Calculated properties

According to RPBE//rev-vdW-DF2, Al–Me-amd bond scission in Al(Me-amd)Cl₂* to AlCl₂* + Me-amd* on the Al/Sc-terminated Al₃Sc(111) slab (Me-amd: N,N'-dimethylacetamidinate) (remark: a pose with a barely broken bond is lower) has an activation barrier from the adsorbed reactant of 0.46 eV.
At the PBEsol at r2SCAN's lattice level, the Hᵢ–Hᵢ center in AlN (charge 0, C3v symmetry, local vibrational mode: the 3rd highest of 3, mainly a rattling of the whole H2 molecule) shows a harmonic wavenumber of 942 cm-1.
At the r2SCAN+rVV10 level, a single Ni adatom on θ-TaN(0001), with a full layer of NH in the places of the next N (remark: this method missed its lab check on metal adatoms; the program warned about an electronic state; the slab's magnetism may be an artefact; an idealized termination) shows an adsorption energy from the free atom (negative if bound) of -2.650 eV.
At the r2SCAN+rVV10 level, the reaction Si-O + H2O → Si-OH + H-O of one molecule with one Si-O bond in vitreous CaMgSi₂O₆ (for cleavage of one 1.91 Å bond chosen for its low final-state energy, with attack on Si bound to 5 O and the leaving O bridging 2 Si and 1 Mg at 93° and 138° to the cleaved bond) (remark: a learned potential made the glass; other bonds change too) shows a zero-point correction to the energy of the molecule beside the bond before it reacts (relative to the free gas and the empty glass) of 0.13 eV and a zero-point correction to the reaction energy (from the free gas and the empty glass) of 0.09 eV.